formula & case & functional & remark & result \\
\hline
isolated Ti⁰–Hg⁰ atom pair & lowest electronic state found, classical scattering by the repulsive part of the potential, Ti striking Hg at rest, by laboratory energy & scalar-relativistic r2SCAN & not checked against measurements & S_n(E = 124 eV) 178 eV Å²; S_n(E = 372 eV) 331 eV Å²; S_n(E = 1239 eV) 613 eV Å²; S_n(E = 3716 eV) 986 eV Å² \\
electron-attachment-induced fragmentation of vapor-phase CH3CHFCH3 into CH3CFCH3⁻ and neutral H & parent molecule: 2-fluoropropane & PBE0-D3(BJ)//ωB97X-D3(BJ) & not checked against measurements & minimum energy thermochemically required for the reaction at 0 K 3.97 eV \\
non-crystalline Al2O3 carrying 7.2 fluorine atoms per nm² of surface & surface F atom (bonded to 2 Al; 0.1 Å above the adsorbate-free surface's top heavy atom) beside reacted MoF6 (turned into F6MoO (with O from the slab, on Al)), coverage 0.90 per nm² & r2SCAN on r2SCAN+rVV10 geometries & one small patch, and a learned potential made the glass; the surface is metastable, as it has a lower form; other products may be lower & ground-state q_Bader(F) -0.87 e; final-state Bader charge of F, including the core-hole charge -0.03 e \\
adsorbed HCOOH on clean Cu2O(111) & coverage 0.81 per nm², intact & r2SCAN+rVV10 & partly dissociated, with a bond stretched by over 18% & distortion energy of the surface on adsorption 0.47 eV; energy cost of distorting the adsorbate from its free geometry to its adsorbed geometry 0.87 eV; interaction energy between the deformed adsorbate and the deformed surface -2.90 eV; E_ads,nl (nonlocal dispersion part of the adsorption energy) -0.18 eV; adsorption ΔZPE -0.05 eV; highest harmonic vibrational frequency of the adsorbate 3046 cm-1 \\
bare Co(0001) surface & bis(cyclopentadienyl)cobalt adsorbed, 0.84 nm² cell & r2SCAN+rVV10 & crowded by its periodic images; the adsorbed molecule has a nearly broken bond & shortest Co–Co distance between the molecule and the surface 2.20 Å; shortest C–Co distance between the molecule and the surface (C in the molecule, Co in the surface) 2.12 Å; maximum adsorption-induced Co–C bond stretching in the molecule 62 %; total Bader charge of the adsorbed molecule -0.74 e \\
V(NH2) + O⁺ + 2e⁻ channel in the electron ionization of gas-phase VO(NH2) & - & ωB97M-V//ωB97X-D3(BJ) & not checked against measurements & minimum energy thermochemically required for the reaction at 0 K 19.94 eV \\
bond cleavage in adsorbed CH2CH yielding CH2C* + H* on the Mo/Si termination of tetragonal MoSi2(110) & - & rev-vdW-DF2 & this method missed its lab check & forward barrier E_a,fwd, referenced to the adsorbed reactant 0.53 eV \\
(Ca, Hf)-codoped w-GaN with Ca on 12.5% and Hf on 12.5% of cation sites & stress-free, one quasi-random Ga36Ca6Hf6N48 cell, single domain & LDA & the same calculation in r2SCAN+rVV10 missed its lab check & piezoelectric strain coefficient d33 9.3 pm/V; piezoelectric strain coefficient d31 -3.9 pm/V; piezoelectric strain coefficient d15 -4.0 pm/V; film piezoelectric modulus d33,f under substrate clamping, along c 5.70 pm/V \\